DFT-PBEsol predicts that neutral Vac$_{\mathrm{Sc}}$ (site 1 of 2) in yttrium scandium nitride (YScN$_{2}$) (C2/m, monoclinic) (32-site supercell) (remark: doubtful: the moment doesn't fit the electron count, so bands are partly filled on this k-mesh) has a total spin magnetic moment of the cell of 0.808 Bohr magnetons and a largest single-site spin moment (m$_{max}$) of 0.170 Bohr magnetons. DFT-HSE06 predicts that Y$_{\mathrm{Ca}}$ in cubic perovskite CaRbH$_{3}$ (doped with 25% yttrium) (remark: doubtful) has a total spin magnetic moment of the cell of 0.250 Bohr magnetons and a largest single-site spin moment (m$_{max}$) of 0.042 Bohr magnetons. MS1 gives Si$_{\mathrm{As}}$ (site 1 of 2) in Ga$_{5}$N$_{2}$As$_{2}$Sb (R3m, rhombohedral) (1 out of 8) (remark: doubtful: the moment doesn't fit the electron count, so bands are partly filled on this k-mesh) a total spin magnetic moment of the cell of 0.509 Bohr magnetons and a largest single-site spin moment (m$_{max}$) of 0.026 Bohr magnetons. DFT-r2SCAN gives neutral Vac$_{\mathrm{In}}$ in lithium indium gallium selenide (Li$_{2}$InGaSe$_{4}$) (I$\bar{4}$, tetragonal) (40-site supercell) a total spin magnetic moment of the cell of 1 Bohr magnetons and a largest single-site spin moment (m$_{max}$) of 0.135 Bohr magnetons.